Pt2CuIn (P4/mmm), +2% uniaxial strain along [100] by DFT-PBE => unit-cell parameter c 3.801 Å, mass per unit volume 14.80 g/cm³, mean nearest-neighbor separation 2.775 Å, shortest Pt–X distance (X in the first shell) 2.775 Å, longest Pt bond length in the first coordination shell 2.898 Å, average lateral strain -0.721 %
Cr₅MnSb₃ (Imm2, no. 44) by DFT-PBE => formation energy from the elements 0.3 eV/atom